[r²SCAN] CsCl-type ScRh: computed energy gap = 0.00 eV [measured: band gap 0 eV (CsCl type, a metal, no gap)]
[GGA-PBEsol] Ta2Si3C4Ge (space group I-4m2), -1.5% biaxial strain in the (110) plane: computed energy gap = 0.00 eV
[HSE] Na2YSbSe4 (space group P2/m): computed energy gap = 1.71 eV
[N12-SX] BiSeO (space group I4/mmm), at 2 GPa: computed energy gap = 1.22 eV